DFT results

formula & symmetry & case & functional & ΔE_O* (HSE06+D4) [eV] \\
\hline
Zr$_{3}$TaC$_{2}$N$_{2}$ & R$\bar{3}$m & (01$\bar{1}$8)-oriented surface & the study of adsorption in HSE06+D4 (starting from r²SCAN's structures) & -0.609 \\